PET-OMAD-S (machine-learned potential) predicts that Ba2TiSnO6 [#123] (biaxially strained by -1.5% in the (110) plane) has an E_strain of 6.103 meV per atom and a mean in-plane stress σ∥ (positive = tensile) of -5.048 GPa.